Crystal & Space group & Case & Functional & Result \\
\hline
Mo4N3 & Imm2 & interstitial O & r²SCAN & net spin moment change of the simulation cell after inserting one oxygen atom 0.00 μ_B \\
orthorhombic RhYO$_{3}$ & Pnma & - & GGA-PBEsol & ΔH$_{f}$ -2.3 eV per atom \\
Hg3CdS4 & I-42m & (102) surface & r²SCAN & H$_{2}$ adsorption energy ΔE$_{ads}$ in the molecular state from r2SCAN -0.06 eV \\
monoclinic SnCu$_{2}$Se$_{2}$S & Cc & - & r²SCAN & ΔH$_{f}$ -0.4 eV per atom \\